[LDA on r2SCAN+rVV10 geometries] freestanding (001)-oriented ZrO2 thin film 6 cation layers thick, cut from the ferroelectric orthorhombic Pca2_1 phase, polar axis c, with 2 × (OH⁻ added on the positive face and H⁺ added on the negative face) per 27 Å² cell, faces named by its polarization as cut (remark: not checked against measurements; the film left that phase as it relaxed, and what it became depends on the search; rough, as the bare film leaves this phase): H2O uptake energy of the bare film, normalised to the number of charge pairs placed on its faces (negative if favourable) = -2.851 eV
[HSE06 on r2SCAN+rVV10 geometries] freestanding (001)-oriented HfO2 thin film 4 cation layers thick, cut from the ferroelectric orthorhombic Pca2_1 phase, polarization along c, 1 OH⁻ adsorbed on the positive surface and 1 H⁺ on the negative surface per 26 Å² cell (remark: not checked against measurements; rough, as the bare film leaves this phase): H2O uptake energy of the bare film, normalised to the number of charge pairs placed on its faces (negative if favourable) = -0.570 eV